DFT results

| Formula | Case | Functional | Remark | Result |
|---|---|---|---|---|
| SiO2(101) (α-cristobalite, 4.9 single silanols/nm²) | band of the Si-O stretch of OH bonded to Si (mixed with the bend of OH bonded to Si; motion of the slab's own bonds; the lower in wavenumber of 2 such; one mode per cell) at the reacting site after the step O-SiMe3* + BCl3 → O-BCl2* + SiMe3Cl (earlier: SiMe3(NMe2) binds at O-H and loses NMe2 as HNMe2), 1.6 nm² cell | rev-vdW-DF2 | the product may have lower forms | mean length of the bonds involved in the stretch 1.645 angstrom |
| NH2/NH-terminated β-Si3N4(0001) (6.0 NH2 nm⁻², 6.0 NH nm⁻²) | band of the N-H stretch of weakly hydrogen-bonded NH bonded to two Si (2 modes per cell) at the reacting site before the step N-H* + SiHCl3 → N-SiHCl2* + HCl, 1.5 nm² cell | rev-vdW-DF2 | - | mean length of the bonds involved in the stretch 1.032 angstrom |
| bare W(110) | band of the W-O stretch of O bonded to Mo and W (mixed with the Mo-O stretch of O bonded to Mo and W; one mode per cell) at the reacting site before the step MoO2Cl* → MoO2* + Cl* (earlier: MoO2Cl2 dissociates at its bond to Cl), 1.1 nm² cell | r²SCAN+rVV10 | other bonds also changed, which the equation doesn't show | mean length of the bonds involved in the stretch 1.935 angstrom; Cartesian interatomic force constant along the bond 10.9 eV/Å²; fraction of the band's vibrational character from the assigned motion 56 % |
| amorphous InGaZnO4 surface with 6.9 OH groups per nm² | band of the Si-N stretch of NH bonded to C and Si (mixed with the rock of SiH2 bonded to N and O; one mode per cell) at the reacting site before the step O-SiH2(NHtBu)* + H2O → O-SiH2(OH)* + tBuNH2 (earlier: SiH2(NHtBu)2 binds at O-H and loses NHtBu as tBuNH2), 1.2 nm² cell | rev-vdW-DF2 | one small patch, and a learned potential made the glass | mean length of the bonds involved in the stretch 1.758 angstrom |
| (2×1) Si(001) with H termination everywhere else | band of the Si-H stretch of SiH3 bonded to C (2 modes per cell) at the reacting site after the step Si2H6(g) → SiH3* + SiH3* (at the two atoms of one dimer (bare Si and bare C)), 2.4 nm² cell | GGA-PBEsol | the product may have lower forms | mean length of the bonds involved in the stretch 1.503 angstrom |
| hydroxylated (-111) face of monoclinic-phase HfO2 with singly coordinated OH at 2.3 nm⁻² and bridging OH at 2.3 nm⁻² | band of the O-H stretch of OH bonded to Hf (one mode per cell) at the reacting site before the step O-H* + TiCl4 → O-TiCl3* + HCl, 1.3 nm² cell | r²SCAN+rVV10 | - | mean length of the bonds involved in the stretch 0.961 angstrom; Cartesian interatomic force constant along the bond 49.7 eV/Å² |
| clean Ir(111) surface | band of the C-C stretch of CH bonded to two C and Ru (mixed with the C-C stretch of CH2 bonded to two C; bend of CH bonded to two C and Ru; the higher in wavenumber of 2 such; 2 modes per cell) at the reacting site after the step Ru(EtCp)2 → C14H17Ru* + H* (Ru(EtCp)2 dissociates at a C-H bond of an ethyl's CH3), 1.0 nm² cell | r²SCAN+rVV10 | the product may have lower forms | mean length of the bonds involved in the stretch 1.428 angstrom; Cartesian interatomic force constant along the bond 27.4 eV/Å²; fraction of the band's vibrational character from the assigned motion 33 % |
| clean Mo(110) surface | band of the symmetric Mo-C stretch of C bonded to three Mo, O and Ru (mixed with the antisymmetric Ru-C stretch of C bonded to three Mo, O and Ru; the lower in wavenumber of 2 such; one mode per cell) at the reacting site after the step Ru(dmbd)(CO)3 → Ru(dmbd)(CO)2* + CO* (dmbd = 2,3-dimethylbutadiene), 1.1 nm² cell | GGA-PBEsol | the product may have lower forms | mean length of the bonds involved in the stretch 2.199 angstrom |
| clean Ru(0001) surface | band of the symmetric C-H stretch of CH3 bonded to In (2 modes per cell) at the reacting site after the step InMe3 → InMe2* + Me*, 1.0 nm² cell | r²SCAN+rVV10 | the product may have lower forms | mean length of the bonds involved in the stretch 1.092 angstrom; Cartesian interatomic force constant along the bond 30.8 eV/Å² |